{"compound": "Pd3Si-terminated Fe2P-type Pd2Si(0001) / 7.4 O atoms per nm² / Pd3Si2-terminated Fe2P-type Pd2Si(0001) junction", "system": "lower layer first, close-packed directions parallel, aligned electrodes", "method": "DFT-r2SCAN", "remark": "an idealized interface; a lower structure may exist", "areal Bader charge density of the O [e/nm²]": -12.3}